{"compound": "YTiCu3Pd3", "space_group": "Pm", "method": "SevenNet-l3i5 (machine-learned potential)", "remark": "doubtful: the cell and its end members may not have kept one structure", "E_mix (ref. YTiPd₆ and YTiCu₆, both Pmm2) [meV atom⁻¹]": -49.15}